{"formula": "amorphous HfO2 with 6.7 OH groups/nm²", "case": "surface Hf atom (bonded to 6 O, and to Cl of the adsorbate; 3.3 Å below the adsorbate-free surface's top heavy atom) beside intact adsorbed AlCl3, at a coverage of 0.84/nm²", "xc": "PBEsol ΔSCF on r2SCAN+rVV10 geometries", "remark": "its lab check passed, but had no case like this; one small patch, and a learned potential made the glass; its calibration, in a metal, may not carry over; a bond of the surface opens; less sure for a transition metal in a compound", "Hf 4f7/2 XPS binding energy referred to the vacuum level of the surface before adsorption and calibrated to a single measured peak [eV]": 20.50}